Within RPBE, the (100) surface of IrGaSn2 [Cmce] (slab: large) is found to have an adsorption energy of CH3 calculated with the RPBE functional of 0.90 eV.
Within DFT (r2SCAN), SrFe7Sc15InS32 [Cm] is found to have a volumetric mass density of 3.21 g/cm3, an energy above the convex hull of competing phases of 47 meV/atom and a cohesion energy of 5.11 eV atom⁻¹.
Experiment gives CdSiO3 (orthorhombic) a density of 4.93 g/cm³ (298 K). CdSiO3 [P-1] was studied in DFT (r2SCAN), where its volumetric mass density equals 4.92 g/cm3, its energy above the convex hull of competing phases equals -8 meV/atom and its cohesion energy equals 5.22 eV atom⁻¹.
Within r2SCAN+U+rVV10, the (001) surface of BiCu2O3 [P21/m] is found to have an ionization energy of 4.52 eV.
Within DFT (r2SCAN), the PbGe51 (-111) surface [P1] is found to have a surface energy σ of 1.00 J m⁻².
Cs4Fe5Ge4Si3O24 [P-1] was studied in r2SCAN+U, where its E_form equals -2.13 eV atom⁻¹.
Within DFT (r2SCAN), Cs2SnSe3 [Pnma] is found to have a calculated energy gap of 0.76 eV.
the RbZr2S4 (201) surface [P2_1/m] was studied in DFT (r2SCAN), where its WF equals 3.53 eV.
Hf3Ge2As4 [Pnma] was studied in hybrid DFT (HSE06), where its calculated energy gap equals 0.00 eV.
Within r2SCAN+rVV10, the (100) surface of Cd3Al2Si3P8 [Pc] is found to have a surface energy σ of 0.91 J m⁻².
Ba4Ge2Te3 [F-43m] was studied in r2SCAN+rVV10, where its elastic shear modulus equals 12 GPa and its elastic modulus (E) equals 30 GPa.
Within DFT (r2SCAN), Ni2SiP3 [P2_1] is found to have an E_form of -0.28 eV atom⁻¹.
Within hybrid DFT (HSE06), (CO2)(SO2F2) [P-42_1m] is found to have a calculated energy gap of 7.08 eV.
Within DFT (r2SCAN), the TaMo2SnN (001) surface [P4/nmm] is found to have a surface energy σ of 0.40 J m⁻².
Within DFT (r2SCAN), the Sc2Co3Ge (10-12) surface [P6_3/mmc] is found to have a WF of 3.14 eV.
Within hybrid DFT (HSE06), CaMg15Ge16AsN31 [P1] is found to have a calculated E_gap with SO coupling of 3.18 eV.